First-principles data

Task: estimate the LDA result for ZnIn<sub>2</sub>SiO<sub>6</sub> (I4/m).
Answer: formation energy -1.98 eV per atom

Q: What does PET-OMAD-S (machine-learned potential) give for InYAlN3 (Cm)?
A: The volume is 14.2 Å³ per atom.